Calculated properties

formula & symmetry & system & functional & remark & result \\
\hline
BaMn2Sn2 & I4/mmm, #139 & - & HSE06 & - & mean density of states in a window of roughly ±0.4 eV centred on E_F 0.181 states/eV per atom; largest on-site spin moment 4.315 Bohr magnetons \\
BaSrAg8Zn2 & P-6m2, #187 & - & HSE06 & - & mean density of states in a window of roughly ±0.4 eV centred on E_F 0.328 states/eV per atom; G_VRH 22.00 GPa; isotropic Young's modulus in the Voigt–Reuss–Hill (VRH) scheme 58.31 GPa; second-order elastic constant C11 83.42 GPa; second-order elastic constant C12 36.44 GPa; second-order elastic constant C13 41.48 GPa \\
NbMoHf2O8 & C222, #21 & - & PBEsol & - & mean density of states in a window of roughly ±0.4 eV centred on E_F 0.263 states/eV per atom; spin polarization near the Fermi level 68.81 %; largest on-site spin moment 2.090 Bohr magnetons \\
CaNi2SiAs & I4mm & neutral As-on-Ni antisite, 25-atom cell & HSE06 & - & mean density of states in a window of roughly ±0.4 eV centred on E_F 0.335 states/eV per atom \\
Zr2PdAu & P4/mmm, #123 & - & MVS & - & mean density of states in a window of roughly ±0.4 eV centred on E_F 0.989 states/eV per atom \\
Ag15In4Sb & P4/mmm, #123 & - & WC & - & mean density of states in a window of roughly ±0.4 eV centred on E_F 0.301 states/eV per atom \\
Ti6NbMoC4 & R3m, #160 & lead substituting for titanium (Pb(Ti)) (site 1 of 2), 1 out of 12 & vdW-DF2 & - & mean density of states in a window of roughly ±0.4 eV centred on E_F 0.721 states/eV per atom \\
Zr5GaSn2 & I4/mcm, #140 & - & r²SCAN+SOC & - & mean density of states in a window of roughly ±0.4 eV centred on E_F 0.885 states/eV per atom \\
CaTi2O4-type ferroferric oxide & - & carbon substituting for oxygen (C(O)) (site 2 of 3), 1 out of 24 & PBEsol & - & mean density of states in a window of roughly ±0.4 eV centred on E_F 0.575 states/eV per atom; spin polarization near the Fermi level -5.24 %; total spin magnetic moment of the cell 5.758 Bohr magnetons; largest on-site spin moment 3.540 Bohr magnetons \\
BaCu2Al3 & Cmcm, #63 & gold substituting for copper (Au(Cu)), 1 out of 8 & r²SCAN+rVV10 & - & mean density of states in a window of roughly ±0.4 eV centred on E_F 0.260 states/eV per atom \\
AgAuSn & F-43m, #216 & neutral gold antisite on the tin site (Au(Sn)), 24-atom supercell & r²SCAN+SOC & - & mean density of states in a window of roughly ±0.4 eV centred on E_F 0.370 states/eV per atom \\
CrRh2 & I41/amd & - & PBEsol & - & mean density of states in a window of roughly ±0.4 eV centred on E_F 1.042 states/eV per atom; spin polarization near the Fermi level 27.93 %; G_VRH 159.6 GPa; isotropic Young's modulus in the Voigt–Reuss–Hill (VRH) scheme 395.7 GPa; second-order elastic constant C11 416.5 GPa; second-order elastic constant C12 191.5 GPa \\
Ti4SbN2S & P-6m2 & neutral C interstitial, 32-atom cell & r²SCAN & - & mean density of states in a window of roughly ±0.4 eV centred on E_F 0.438 states/eV per atom \\
MnFe2Pd3Ni3 & R32, #155 & - & r²SCAN & - & mean density of states in a window of roughly ±0.4 eV centred on E_F 0.657 states/eV per atom; spin polarization near the Fermi level -57.42 %; largest on-site spin moment 3.923 Bohr magnetons; energy of mixing ΔE_mix (reference states: FePdNi and MnPdNi, both in space group P-6m2) -8.576 meV per atom \\
molybdenum mononitride & P3m1, #156 & vanadium substituting for molybdenum, 1 out of 18 & GAM & - & mean density of states in a window of roughly ±0.4 eV centred on E_F 0.579 states/eV per atom \\
YRuSi & P4/nmm & Pd substituting for Ru, 1 in 8 & r²SCAN+SOC & - & mean density of states in a window of roughly ±0.4 eV centred on E_F 0.556 states/eV per atom \\
HfTi7C2N2 & Pmm2, #25 & - & optB88-vdW & - & mean density of states in a window of roughly ±0.4 eV centred on E_F 0.610 states/eV per atom \\
Ga4NAs3 & Amm2 & neutral As vacancy (site 2 of 2), 32-atom cell & HSE12s & - & mean density of states in a window of roughly ±0.4 eV centred on E_F 0.082 states/eV per atom \\
SrLaCu2Sb2 & P-3m1 & Ca substituting for La, 1 in 4 & r²SCAN & - & mean density of states in a window of roughly ±0.4 eV centred on E_F 0.350 states/eV per atom \\
Mg2Pd3Sb & P-3m1, #164 & - & PBEsol & - & mean density of states in a window of roughly ±0.4 eV centred on E_F 0.346 states/eV per atom; G_VRH 34.83 GPa; isotropic Young's modulus in the Voigt–Reuss–Hill (VRH) scheme 95.08 GPa; second-order elastic constant C11 184.9 GPa; second-order elastic constant C12 90.21 GPa; second-order elastic constant C13 75.31 GPa \\
Sr2RuGa6 & P-3, #147 & mercury substituting for gallium (Hg(Ga)), 1 out of 18 & HSEsol & - & mean density of states in a window of roughly ±0.4 eV centred on E_F 0.325 states/eV per atom \\
TaRuCoPt & Pmmm & Rh substituting for Co, 1 in 8 & MVS & - & mean density of states in a window of roughly ±0.4 eV centred on E_F 0.772 states/eV per atom \\
Ge5Si2C & Cmm2, #35 & boron substituting for carbon (B(C)), 1 out of 4 & r²SCAN & doubtful & mean density of states in a window of roughly ±0.4 eV centred on E_F 0.195 states/eV per atom \\
Hf2Zr2C3 & P-1, #2 & neutral zirconium vacancy (V(Zr)), 28-atom supercell & LDA & - & mean density of states in a window of roughly ±0.4 eV centred on E_F 0.399 states/eV per atom \\
VCo3 & Pm-3m, #221 & zirconium substituting for vanadium (Zr(V)), 1 out of 8 & r²SCAN & - & mean density of states in a window of roughly ±0.4 eV centred on E_F 0.865 states/eV per atom \\
Sc2S & P6_3mc, #186 & neutral scandium vacancy (V(Sc)) (site 2 of 2), 24-atom supercell & r²SCAN & - & mean density of states in a window of roughly ±0.4 eV centred on E_F 0.879 states/eV per atom \\
In5AlAs3Sb3 & Amm2, #38 & - & LDA & - & mean density of states in a window of roughly ±0.4 eV centred on E_F 0.357 states/eV per atom \\
La4SnSbSe2 & P2/m, #10 & neutral tin vacancy (V(Sn)), 32-atom supercell & HSE06 & - & mean density of states in a window of roughly ±0.4 eV centred on E_F 0.352 states/eV per atom \\
Pt3Pd3Ge2Si & P3 & - & PBEsol & - & mean density of states in a window of roughly ±0.4 eV centred on E_F 0.207 states/eV per atom \\
CaMgZn2Al2 & P-3m1, #164 & - & PBEsol & - & mean density of states in a window of roughly ±0.4 eV centred on E_F 0.400 states/eV per atom \\
NbTi3O8 & Immm, #71 & neutral oxygen vacancy (V(O)) (site 2 of 3), 36-atom supercell & r²SCAN & - & mean density of states in a window of roughly ±0.4 eV centred on E_F 0.541 states/eV per atom \\
Ti4C3O & Cmmm, #65 & neutral oxygen vacancy (V(O)), 32-atom supercell & HSE06 & - & mean density of states in a window of roughly ±0.4 eV centred on E_F 0.234 states/eV per atom \\